Computed values

crystal, case, functional, remark, log10 of the uptake rate on Mo(110) over that on SiO2 (150 °C)
clean molybdenum (110) versus OH-terminated amorphous SiO2 (4.1 OH/nm²), "initial uptake of tricarbonyl(trimethylenemethane)ruthenium after the inhibitor acetylacetone (enol) (100 Pa; a layer with a one-molecule gap in each cell wherever it stays), precursor at 10 Pa", transition-state theory on optB88-vdW//r2SCAN+rVV10 (no better than guessing on published processes), "r2SCAN+rVV10 missed its lab check on sticking probabilities; first steps on ideal surfaces, not a film's selectivity; one patch of a glass that a learned potential made; the reference surface relaxed to a lower form; the slab has a lower form; this approach missed its lab check on selectivity; uptake on Mo(110) is rough", -3.3